Formula; Space group; Functional; Magnetic moment [μ_B/atom]
MnRh2Cd4; P4/mmm; BLYP; 0.00
InMn2Rh3; P4/mmm, No. 123; EV93; 1.39